Computed values

| formula | space group | system | functional | remark | result | experimental value |
|---|---|---|---|---|---|---|
| In2Te5 | I4/m | - | MACE-MPA-0 (machine-learned potential) | - | lowest optical phonon frequency at Γ (imaginary shown as negative) 37.27 cm^-1 | - |
| AlZr3HfInN2 | P3m1 | - | SevenNet-0 (machine-learned potential) | - | lowest optical phonon frequency at Γ (imaginary shown as negative) 45.36 cm^-1 | - |
| Au8PdMg3 | P-4m2 | - | SevenNet-l3i5 (machine-learned potential) | - | lowest optical phonon frequency at Γ (imaginary shown as negative) -48.19 cm^-1 | - |
| Ti2TaNbO8 | C2/m | - | MACE-MPA-0 (machine-learned potential) | - | lowest optical phonon frequency at Γ (imaginary shown as negative) -55.43 cm^-1 | - |
| Ni4Mn | I4/mmm | - | MEAM (force field) | - | lowest optical phonon frequency at Γ (imaginary shown as negative) 124.6 cm^-1 | - |
| ScLaSi | I4/mmm | - | PET-OMAD-S (machine-learned potential) | - | lowest optical phonon frequency at Γ (imaginary shown as negative) 92.26 cm^-1 | - |
| Zr3GeO8 | Pmm2 | - | rigid-ion Morse (force field) | doubtful: it relaxed to a cell whose proportions differ from the given one's by over 8% | lowest optical phonon frequency at Γ (imaginary shown as negative) 101.2 cm^-1 | - |
| beta-Li3N | P6_3/mmc | (10-10) biaxial strain, ε = +0.75% | DFT (LDA) | - | lowest optical phonon frequency at Γ (imaginary shown as negative) 237.7 cm^-1; average electronic part of the relative permittivity 5.354; long-wavelength index of refraction (isotropic average) 2.314 | unstrained Li3N (P6/mmm): refractive index = 2.12 (at 589 nm, only one index listed) |
| GaYO3 | R32 | - | DFT (r2SCAN) | - | lowest optical phonon frequency at Γ (imaginary shown as negative) 129.5 cm^-1 | - |
| GeSi3 | P-4m2 | (100) biaxial strain, ε = +1.2% | PET-OMAD-S (machine-learned potential) | - | lowest optical phonon frequency at Γ (imaginary shown as negative) 119.0 cm^-1 | - |
| PtS2 | - | sheet | PET-OMAD-S (machine-learned potential) | - | lowest optical phonon frequency at Γ (imaginary shown as negative) 299.9 cm^-1 | - |
| Si5Ge7 | Cm | - | GFN1-xTB (tight binding) | - | lowest optical phonon frequency at Γ (imaginary shown as negative) 53.64 cm^-1 | - |
| InSc3N4 | Pm-3m | -2.4% equibiaxial strain in (001), other strain components zero | DFT-PBE | - | lowest optical phonon frequency at Γ (imaginary shown as negative) 154.1 cm^-1 | - |
| ZnCdTe2 | R3m | using the HgZnTe2 cell parameters | PET-OMAD-S (machine-learned potential) | - | lowest optical phonon frequency at Γ (imaginary shown as negative) 37.10 cm^-1 | - |
| Al2InScN4 | P3m1 | under 3 GPa pressure | DFT (r2SCAN) | - | lowest optical phonon frequency at Γ (imaginary shown as negative) 74.77 cm^-1; average electronic part of the relative permittivity 5.393; long-wavelength index of refraction (isotropic average) 2.322 | - |
| SnSi4C5 | P3m1 | -3.6% equibiaxial strain in (0001), other strain components zero | GFN1-xTB (tight binding) | - | lowest optical phonon frequency at Γ (imaginary shown as negative) 86.43 cm^-1 | - |
| fluorite CaF2 | - | (001) biaxial strain, ε = -2% | DFT-PBEsol | - | lowest optical phonon frequency at Γ (imaginary shown as negative) 272.5 cm^-1; average electronic part of the relative permittivity 2.333 | unstrained CaF2 (fluorite, Fm-3m): electronic permittivity = 2.06 (at optical frequencies) |
| LT-PtTiGe | - | +1.6% equibiaxial strain in (001), other strain components zero | DFT-PBEsol | - | lowest optical phonon frequency at Γ (imaginary shown as negative) 185.0 cm^-1; average electronic part of the relative permittivity 19.79; long-wavelength index of refraction (isotropic average) 4.449 | - |
| PbGeC2 | P-4m2 | +1% uniaxial deformation along [110] | PBE+D3 | - | lowest optical phonon frequency at Γ (imaginary shown as negative) 140.1 cm^-1 | - |
| Ga3As2Sb | Imm2 | (100) biaxial strain, ε = -2% | DFT-PBEsol | - | lowest optical phonon frequency at Γ (imaginary shown as negative) 56.75 cm^-1 | - |
| InSc2N3 | P-3m1 | - | DFT-PBEsol | - | lowest optical phonon frequency at Γ (imaginary shown as negative) 119.8 cm^-1; average electronic part of the relative permittivity 9.510 | - |
| 4H-Ge | - | sheared by +2.25% between the [1-100] and [0001] axes | DFT-PBEsol | - | lowest optical phonon frequency at Γ (imaginary shown as negative) 46.67 cm^-1 | - |
| Ga5InP3As3 | Pm | - | MACE-MPA-0 (machine-learned potential) | - | lowest optical phonon frequency at Γ (imaginary shown as negative) 56.00 cm^-1 | - |
| SiGe | P3m1 | - | DFT (LDA) | - | lowest optical phonon frequency at Γ (imaginary shown as negative) 74.26 cm^-1 | - |
| rhombohedral Sb | R-3m | -0.75% uniaxial strain along [1-100] | DFT (r2SCAN) | - | lowest optical phonon frequency at Γ (imaginary shown as negative) 110.0 cm^-1 | - |
| Co3Mn | R-3m | - | MEAM (force field) | - | lowest optical phonon frequency at Γ (imaginary shown as negative) 22.91 cm^-1 | - |
| WTa | Cmmm | - | CHGNet 0.3.0 (machine-learned potential) | - | lowest optical phonon frequency at Γ (imaginary shown as negative) 34.58 cm^-1 | - |
| CuPt-ordered Ga2PAs | R3m | +1.5% uniaxial strain along [11-20] | DFT-PBE | - | lowest optical phonon frequency at Γ (imaginary shown as negative) 68.70 cm^-1 | - |
| AgK5Se3 | P-62m | - | PET-OMat-S (machine-learned potential) | - | lowest optical phonon frequency at Γ (imaginary shown as negative) 24.28 cm^-1 | - |
| SnSi7 | Pm | (100) biaxial strain, ε = +1.5% | PET-OMat-S (machine-learned potential) | - | lowest optical phonon frequency at Γ (imaginary shown as negative) 64.14 cm^-1 | - |
| tetragonal LaOF | - | - | DFT-PBEsol | - | lowest optical phonon frequency at Γ (imaginary shown as negative) 125.5 cm^-1; average electronic part of the relative permittivity 3.640; long-wavelength index of refraction (isotropic average) 1.908; birefringence n∥ − n⊥ relative to the optic axis -0.114 | - |
| ZrHfGe2O8 | I-4 | - | SevenNet-l3i5 (machine-learned potential) | - | lowest optical phonon frequency at Γ (imaginary shown as negative) 139.8 cm^-1 | - |